Cu on Al in CHA-type silica with 1 Ge by PBE-D4 → binding of CO 157 kJ/mol, binding of N2 77.4 kJ/mol, binding of CO2 40.5 kJ/mol, largest sphere that passes 3.4 Å